DFT results

When HfIr4Al3 in P4/mmm is calculated with GGA-PBEsol, the c33 is 331.6 GPa, the c44 is 113.3 GPa, the Poisson's ratio (Hill) is 0.303, the polycrystalline longitudinal sound velocity is 5.099 km s⁻¹, the S-wave velocity of the polycrystalline material is 2.711 km s⁻¹ and the Debye characteristic temperature from elastic data is 370.8 K.